Computed values

[rSCAN] Ir2Au2Ga3Al3 (Pm) (remark: doubtful: it includes the strain energy of another functional's geometry): formation energy from the elements = -0.5 eV/atom
[SevenNet-0 (machine-learned potential)] Hf2Au3Al3 (Amm2): formation energy from the elements = -0.5 eV/atom
[GGA-PBE] MgZn4O5 (Cm): formation energy from the elements = -1.7 eV/atom
[PET-OMAD-S (machine-learned potential)] Ti5Pt3Si8 (Pm): formation energy from the elements = -0.7 eV/atom
[SevenNet-0 (machine-learned potential)] CoNiAl (F-43m): formation energy from the elements = 0.0 eV/atom
[GGA-PBE] Zr3TiN4 (Pm-3m) (remark: doubtful): formation energy from the elements = -1.7 eV/atom
[PBE+U] Ca2Mg2MnO5 (R-3m): formation energy from the elements = -2.9 eV/atom
[MACE-MPA-0+D3(BJ) (machine-learned potential)] SrAl2HfO6 (I-42m): formation energy from the elements = -3.3 eV/atom